{"formula": "Mo", "sg": "Im3̄m", "case": "Si randomly substituted for Mo, defect-to-lattice-site ratio 12.0:100, frozen ions, orientationally averaged", "xc": "PBEsol + Kubo-Greenwood", "remark": "not checked against measurements", "residual resistivity [μΩ cm]": 87.6, "residual resistivity per defect concentration [μΩ cm per % of sites]": 7.3}
{"formula": "Al", "sg": "Fm3̄m", "case": "randomly located oxygen interstitial defects (O_i), defect-to-lattice-site ratio 12.0:100, frozen ions, orientationally averaged", "xc": "PBEsol + Kubo-Greenwood", "remark": "not checked against measurements", "residual resistivity [μΩ cm]": 33.4, "residual resistivity per defect concentration [μΩ cm per % of sites]": 2.8}